{"compound": "Cr₂GaC (chromium gallium carbide)", "space_group": "R3̄m", "system": "(112̄0) face, 8.5 Å thick film", "method": "HSE12", "computed bandgap energy [eV]": 0.00, "experiment": "bulk Cr2GaC (Cr2AlC type, P63/mmc): band gap 0 eV (a metal, no gap)"}
{"compound": "YZrGe(001) surface", "space_group": "I4/mmm", "system": "7.9 Å thick film", "method": "HSE12s", "computed bandgap energy [eV]": 0.00}
{"compound": "Na2ZnTiSSe3", "space_group": "Cm", "method": "r2SCAN0", "computed bandgap energy [eV]": 2.56}
{"compound": "HfTiMo₂N₂", "space_group": "Imma", "method": "AM05", "computed bandgap energy [eV]": 0.00}
{"compound": "K₃NbO₂S₂", "space_group": "Fmm2", "method": "HISS", "computed bandgap energy [eV]": 4.66}
{"compound": "Pd₂Al", "system": "(001) slab, around 15 angstroms thick, outermost palladium swapped out for silver", "method": "DFT-HSE06", "computed bandgap energy [eV]": 0.00}
{"compound": "Ti₃W₂Zn", "space_group": "P4/mmm", "method": "rev-vdW-DF2", "computed bandgap energy [eV]": 0.00}
{"compound": "ordered Si₀.₃₇₅Ge₀.₆₂₅", "space_group": "Cm", "method": "BLYP", "computed bandgap energy [eV]": 0.00}